C6H4AgN5 in P-1
functional: r2SCAN+rVV10
occupation n_4d per Ag atom: 9.9
Ag 4d-band center vs. VBM (occupied states): -1.68 eV
occupation n_2p per C atom: 2.7
C 2p-band center vs. VBM (occupied states): -5.49 eV
occupation n_2p per N atom: 3.3
N 2p-band center vs. VBM (occupied states): -4.45 eV

C14H6Br4F4I2N6 in P-1
functional: r2SCAN+rVV10
occupation n_5p per I atom: 4.8
I 5p-band center vs. VBM (occupied states): -2.28 eV
occupation n_4p per Br atom: 5.0
Br 4p-band center vs. VBM (occupied states): -2.90 eV
occupation n_2p per F atom: 5.2
F 2p-band center vs. VBM (occupied states): -7.00 eV